DFT results

Within SevenNet-0 (machine-learned potential), ordered SrHf0.5Ti0.5O3 (space group Fm-3m) (remark: doubtful: the cell and its end members may not have kept one structure) is found to have a formation energy referenced to the Pm-3m phases of SrTiO3 and SrHfO3 of 3.517 meV atom⁻¹.